BiMg2SrSb in Cmcm; HSE06; highest zone-centre vibration of the computed cell: 302.6 cm⁻¹
Al3Au2Sr in P6/mmm; HSE06; calculated band gap: 0.00 eV
HgNiYSi2 in I-4m2; SOGGA; lowest optical phonon at the zone centre (negative if imaginary): 88.73 cm⁻¹
ScZn2LiSe4 in I-42m, at a pressure of 1.5 GPa; HSE06 (remark: without LO-TO splitting); highest zone-center phonon frequency: 369 cm⁻¹
MnO in R3m; PBEsol; highest zone-centre vibration of the computed cell: 481.7 cm⁻¹; largest spin moment on one atom: 3.682 μB [observed: MnO (Fm-3m): ordered moment = 5 μB (for Mn, neutron diffraction)]
AlCu2Ru in F-43m; r2SCAN; volume: 12.6 Å³ per atom
Al6P3SbAs2 in Cm; PBEsol (remark: without LO-TO splitting); highest zone-center phonon frequency: 429 cm⁻¹
ZnMg3Se2Te2 in R3m; r2SCAN; volume: 28.7 Å³ per atom
GaInMg4Sb2N8 in Pm; PBEsol; volume: 13.4 Å³ per atom
Al3Co6Cr2V in Immm; r2SCAN+rVV10; density of states within about 0.4 eV of the Fermi level: 0.534 states/eV per atom; spin polarisation near the Fermi level: 83.47 %; largest spin moment on one atom: 1.947 μB; energy of mixing from CrCo2Al and VCo2Al in the Fm-3m structure: -16.09 meV/atom
Cr4NbHf in F-43m; MACE-MPA-0 (machine-learned potential); longitudinal speed of sound in a polycrystal: 5.677 km/s; transverse speed of sound in a polycrystal: 2.754 km/s; elastic Debye temperature: 377.3 K
WTaGe2Si2 in C2/m; PBEsol; lowest optical phonon at the zone centre (negative if imaginary): 134.7 cm⁻¹; electron-phonon coupling constant λ: 0.229; electrons' mean free path at 300 K: 12.46 nm
AlGa3PAs3 in R3m; r2SCAN; volume: 22.1 Å³ per atom
InZnTi4O2 in P-6m2, (10-10) biaxial strain, ε = -1.2%; r2SCAN; lattice constant c: 13.61 Å; density: 6.257 g/cm³; mean distance to the nearest neighbour: 2.275 Å; shortest distance from Zn to its first shell of neighbours: 2.737 Å; longest distance from Zn to its first shell of neighbours: 3.032 Å; strain normal to the (10-10) plane: 1.104 %
GaAuHf in F-43m; PET-OMAD-S (machine-learned potential); formation energy: -0.51 eV per atom
AgInSb in P4/nmm; PBEsol; lowest optical phonon at the zone centre (negative if imaginary): 54.71 cm⁻¹
beta-cristobalite-type GeO2 in I-42d, +3% biaxial strain in the (001) plane, other dimensions held; DD-RSH-CAM; calculated smallest direct gap: 8.589 eV [observed: unstrained GeO2 (rutile, P42/mnm): band gap = 4.68 eV]
Al2PtNi in I-4m2; r2SCAN; volume: 13.2 Å³ per atom
CuPd2Sc3 in P4/mmm; PBEsol; density of states within about 0.2 eV of the Fermi level: 0.677 states/eV per atom
N in P63/mmc; HSE06+D3 (remark: doubtful: two programs disagree under rev-vdW-DF2); volume: 21.7 Å³ per atom
Nb3Ta4 in P6/mmm; r2SCAN; density of states within about 0.2 eV of the Fermi level: 0.874 states/eV per atom
Ga2Sr3S6 in I4/mmm; LDA; volume: 22.6 Å³ per atom
SbP3O4F4 in P1; RS-DDH; calculated smallest direct gap: 6.162 eV
GaAl2Zr in I4/mmm; PBEsol; density of states within about 0.2 eV of the Fermi level: 0.310 states/eV per atom; mean Fermi velocity: 6.667 10⁵ m/s; shear modulus (Hill average): 83.79 GPa; Young's modulus (Hill average): 200.6 GPa; elastic constant C11: 193.9 GPa; elastic constant C12: 107.0 GPa
Al3Sc4N7 in R3m; r2SCAN; volume: 10.0 Å³ per atom
NbTaLa2O8 in Cm; r2SCAN; formation energy: -3.45 eV per atom
fcc Ca in Fm-3m, +3% uniaxial strain parallel to [111]; r2SCAN; resistivity times mean free path, ρλ (in the basal plane): 12.26 10⁻¹⁶ Ω m²; resistivity times mean free path, ρλ (along c): 14.09 10⁻¹⁶ Ω m²; energy relative to the unstrained cell: 4.040 meV/atom; uniaxial stress, positive in tension: 1.096 GPa
AgPdZrMg in F-43m; TPSS; density of states within about 0.2 eV of the Fermi level: 0.795 states/eV per atom; mean Fermi velocity: 3.916 10⁵ m/s
Mo3Nb5 in P4/mmm, at a pressure of 6 GPa; HSE06; density of states within about 0.2 eV of the Fermi level: 0.673 states/eV per atom
Al2In4NSbAs4 in Pm; HSE06; energy of mixing from In4Al2NSb5 and In4Al2NAs5 in the Pm structure: 22.88 meV/atom
SnInF5 in Immm, +1.5% biaxial strain parallel to (001), zero out-of-plane strain; PBEsol (remark: without LO-TO splitting); highest zone-center phonon frequency: 553 cm⁻¹
K3Cu3P2 in R-3m, at 2 GPa; PBEsol; lowest optical phonon at the zone centre (negative if imaginary): 94.77 cm⁻¹